First-principles data

DFT (PBEsol) gives CoNiSi2Ge2 (space group R-3m) (2 + 2 superlattice) a mass per unit volume of 6.438 g/cm^3, an average distance from each atom to its closest neighbor of 2.340 Å, a length of lattice vector a of 3.864 Å, a lattice constant c of 19.09 Å, a mean Si–neighbor distance (4 nearest neighbors) of 2.374 Å and a mean Ge–neighbor distance (4 nearest neighbors) of 2.374 Å.

r²SCAN+rVV10 predicts that a two-dimensional structure of InTe (indium(II) telluride) (two layers, parallel, Te over Te) has a theoretical energy band gap of 1.5 eV.

DFT (PBEsol) gives tetragonal Sr2MgZnF8 (space group P4/mmm) (1 + 1 superlattice) a theoretical energy band gap of 4.4 eV.

WC predicts that trigonal Pb2FeSe2Te (space group P3m1) has a N(E) within ~0.4 eV of EF of 0.680 states/eV per atom, a spin polarization P close to the Fermi level of -68.92 % and a max. atomic spin moment ms of 3.385 μ_B.

DFT-LDA predicts that monoclinic SnGe3S2Te2 (space group Pm) has a hole effective mass mh* harmonically averaged over directions of 0.398 m0.

DFT (PBEsol) predicts that tetragonal AlInB4P4As2 (space group P-4m2) (1 + 1 superlattice) has a volume of 16 Å³ per atom.

PET-OMat-S (machine-learned potential) predicts that B4N2AsP (space group R3m) (2 + 2 superlattice) has a volume of 9 Å³ per atom.

PBE+D3(BJ) predicts that a sheet of SnS2 (two layers, parallel, S over a deeper S) has an ionization potential of 6.7 eV.

GW (G0W0@PBE) predicts that cubic strontium dichloride has a theoretical energy band gap of 7.6 eV. Experiment gives it a band gap of 7.5 eV.

PET-MAD-S 1.6+D3(BJ) (machine-learned potential) gives rhombohedral KNaLi2Cl2I2 (space group R3m) (1 + 1 superlattice) a heat of formation of -1.9 eV/atom.

DFT (PBE) predicts that rhombohedral Zn2C2Co3Ni3 (space group R-3m) (2 + 2 superlattice) has a N(E) within ~0.4 eV of EF of 0.790 states/eV per atom, a spin polarization P close to the Fermi level of -1.71 % and a max. atomic spin moment ms of 0.099 μ_B.

PBE+D3(BJ) predicts that a two-dimensional structure of WS2 (tungsten(IV) sulfide) has a theoretical energy band gap of 1.9 eV.